## CdCu₂O₄ (P2/c)
HSE06 hybrid DFT results
calculated band gap: 1.68 eV